diamond (carbon), Mn interstitial defect by HSE (remark: a lower state may be missing; this method missed its lab check on levels) => ZPL energy for hole capture by the -1 charge state 3.40 eV, lattice reorganization energy λ (h⁺ capture, initial q = -1) 0.24 eV, average phonon energy ⟨ħω⟩ for hole trapping at a defect of charge -1 89 meV, lower bound to the Huang-Rhys S factor for hole capture at a centre in charge state -1 2.7, classical nonradiative hole-trapping barrier (defect charge -1 before capture) 10.46 eV, emission peak energy for radiative hole capture in charge state -1 3.16 eV
ZnInGaO4 (indium gallium zinc oxide) (R3m), Nb replacing Zn by r2SCAN with HSE06 band edges + a polaron self-interaction correction (remark: an unsure finite-size correction) => ZPL energy for hole capture by the +2 charge state 2.59 eV, lattice reorganization energy λ (h⁺ capture, initial q = +2) 1.03 eV, average phonon energy ⟨ħω⟩ for hole trapping at a defect of charge +2 72 meV, lower bound to the Huang-Rhys S factor for hole capture at a centre in charge state +2 14.4, classical nonradiative hole-trapping barrier (defect charge +2 before capture) 0.59 eV, spectral width of the emission at T = 300 K (h⁺ capture, initial q = +2) 0.68 eV
2H-MoS2 (P63/mmc), Sn on S's site by HSE => zero-phonon energy for electron capture at a centre of charge 0 0.82 eV, reorganisation energy λ for electron capture by a centre of charge 0 0.15 eV, average phonon energy ⟨ħω⟩ for electron trapping at a defect of charge 0 25 meV, HR factor S, lower limit (e⁻ capture, charge state 0) 6.1, classical activation energy for non-radiative electron capture by a centre of charge 0 0.73 eV, E_em (radiative e⁻ capture, initial charge 0) 0.67 eV
α-quartz silica, Be replacing Si by r2SCAN with HSE06 band edges + a polaron self-interaction correction (remark: an unsure finite-size correction) => zero-phonon energy for electron capture at a centre of charge -1 3.30 eV, reorganisation energy λ for electron capture by a centre of charge -1 1.34 eV, average phonon energy ⟨ħω⟩ for electron trapping at a defect of charge -1 100 meV, HR factor S, lower limit (e⁻ capture, charge state -1) 13.4, classical activation energy for non-radiative electron capture by a centre of charge -1 0.72 eV, PL band width W(300 K) for electron capture by the -1 state 0.88 eV
1T-hafnium disulfide (P-3m1), Ta replacing Hf by r2SCAN+rVV10 with HSE06 band edges + a polaron self-interaction correction (remark: a charge may not be stable; this method missed its lab check on levels) => ZPL energy for hole capture by the 0 charge state 1.39 eV, lattice reorganization energy λ (h⁺ capture, initial q = 0) 0.28 eV, average phonon energy ⟨ħω⟩ for hole trapping at a defect of charge 0 32 meV, lower bound to the Huang-Rhys S factor for hole capture at a centre in charge state 0 8.6, classical nonradiative hole-trapping barrier (defect charge 0 before capture) 1.10 eV, spectral width of the emission at T = 300 K (h⁺ capture, initial q = 0) 0.30 eV
α-arsenic triselenide, Ge replacing Se, occupying 4e with 2 As neighbours at an average 2.43 Å by HSE (remark: a charge may not be stable) => ZPL energy for hole capture by the -1 charge state 1.28 eV, lattice reorganization energy λ (h⁺ capture, initial q = -1) 0.81 eV, average phonon energy ⟨ħω⟩ for hole trapping at a defect of charge -1 8 meV, lower bound to the Huang-Rhys S factor for hole capture at a centre in charge state -1 101.6, classical nonradiative hole-trapping barrier (defect charge -1 before capture) 0.07 eV
anatase (titanium dioxide), Re replacing Ti by r2SCAN with HSE06 band edges => ZPL energy for hole capture by the +2 charge state 2.28 eV, lattice reorganization energy λ (h⁺ capture, initial q = +2) 0.86 eV, average phonon energy ⟨ħω⟩ for hole trapping at a defect of charge +2 79 meV, lower bound to the Huang-Rhys S factor for hole capture at a centre in charge state +2 10.8, classical nonradiative hole-trapping barrier (defect charge +2 before capture) 0.59 eV, spectral width of the emission at T = 300 K (h⁺ capture, initial q = +2) 0.64 eV
cubic scandium oxide, W replacing Sc, substitutional site 8a, coordination number 6 with O ligands, mean bond length at the site 2.12 Å by HSE => zero-phonon energy for electron capture at a centre of charge +3 3.02 eV, reorganisation energy λ for electron capture by a centre of charge +3 1.03 eV, average phonon energy ⟨ħω⟩ for electron trapping at a defect of charge +3 86 meV, HR factor S, lower limit (e⁻ capture, charge state +3) 12.1, classical activation energy for non-radiative electron capture by a centre of charge +3 0.95 eV, E_em (radiative e⁻ capture, initial charge +3) 1.98 eV
wurtzite ZnO (P63mc), Pb on Zn's site by HSE => zero-phonon energy for electron capture at a centre of charge +2 1.47 eV, reorganisation energy λ for electron capture by a centre of charge +2 0.75 eV, average phonon energy ⟨ħω⟩ for electron trapping at a defect of charge +2 61 meV, HR factor S, lower limit (e⁻ capture, charge state +2) 12.4, classical activation energy for non-radiative electron capture by a centre of charge +2 0.17 eV, E_em (radiative e⁻ capture, initial charge +2) 0.71 eV
2H-molybdenum diselenide, B replacing Mo by HSE (remark: a lower state may be missing; not checked against measurements) => zero-phonon energy for electron capture at a centre of charge 0 0.88 eV, reorganisation energy λ for electron capture by a centre of charge 0 0.05 eV, E_em (radiative e⁻ capture, initial charge 0) 0.82 eV, PL band width W(300 K) for electron capture by the 0 state 0.12 eV
4H-SiC (P63mc), Zn on Si's site, on the 2b site with 4 C neighbours at a mean 1.89 Å by HSE (remark: a charge may not be stable) => zero-phonon energy for electron capture at a centre of charge -1 1.90 eV, reorganisation energy λ for electron capture by a centre of charge -1 0.34 eV, average phonon energy ⟨ħω⟩ for electron trapping at a defect of charge -1 78 meV, HR factor S, lower limit (e⁻ capture, charge state -1) 4.4, classical activation energy for non-radiative electron capture by a centre of charge -1 1.79 eV, E_em (radiative e⁻ capture, initial charge -1) 1.56 eV
AlN (aluminum nitride), Pt interstitial defect by r2SCAN with HSE06 band edges (remark: a lower state may be missing) => zero-phonon energy for electron capture at a centre of charge +1 3.64 eV, reorganisation energy λ for electron capture by a centre of charge +1 0.99 eV, average phonon energy ⟨ħω⟩ for electron trapping at a defect of charge +1 65 meV, classical activation energy for non-radiative electron capture by a centre of charge +1 1.78 eV, PL band width W(300 K) for electron capture by the +1 state 0.65 eV
YAG (YAG) (Ia-3d), Ni replacing Al, substitutional site 16a, coordination number 6 with O ligands, mean bond length at the site 1.92 Å by HSE (remark: this method missed its lab check on levels) => zero-phonon energy for electron capture at a centre of charge 0 4.20 eV, reorganisation energy λ for electron capture by a centre of charge 0 1.42 eV, average phonon energy ⟨ħω⟩ for electron trapping at a defect of charge 0 78 meV, HR factor S, lower limit (e⁻ capture, charge state 0) 18.2, classical activation energy for non-radiative electron capture by a centre of charge 0 1.35 eV, E_em (radiative e⁻ capture, initial charge 0) 2.77 eV
HfZrO4 (HZO) (P21), B replacing Zr, chemically ordered alloy by r2SCAN with HSE06 band edges + a polaron self-interaction correction (remark: this method missed its lab check on levels) => zero-phonon energy for electron capture at a centre of charge 0 4.59 eV, reorganisation energy λ for electron capture by a centre of charge 0 1.21 eV, average phonon energy ⟨ħω⟩ for electron trapping at a defect of charge 0 57 meV, HR factor S, lower limit (e⁻ capture, charge state 0) 21.1, classical activation energy for non-radiative electron capture by a centre of charge 0 2.37 eV, PL band width W(300 K) for electron capture by the 0 state 0.69 eV
Ge (germanium), substitutional Te impurity by DD-RSH-CAM (remark: an unsure finite-size correction; a charge may not be stable; this method missed its lab check on levels) => ZPL energy for hole capture by the +1 charge state 0.45 eV, lattice reorganization energy λ (h⁺ capture, initial q = +1) 0.12 eV, average phonon energy ⟨ħω⟩ for hole trapping at a defect of charge +1 25 meV, lower bound to the Huang-Rhys S factor for hole capture at a centre in charge state +1 4.9, classical nonradiative hole-trapping barrier (defect charge +1 before capture) 0.22 eV, emission peak energy for radiative hole capture in charge state +1 0.33 eV
wurtzite beryllium oxide (P63mc), F interstitial defect by r2SCAN with HSE06 band edges (remark: a lower state may be missing) => zero-phonon energy for electron capture at a centre of charge 0 6.42 eV, reorganisation energy λ for electron capture by a centre of charge 0 2.85 eV, average phonon energy ⟨ħω⟩ for electron trapping at a defect of charge 0 89 meV, HR factor S, lower limit (e⁻ capture, charge state 0) 31.9, classical activation energy for non-radiative electron capture by a centre of charge 0 1.12 eV, PL band width W(300 K) for electron capture by the 0 state 1.23 eV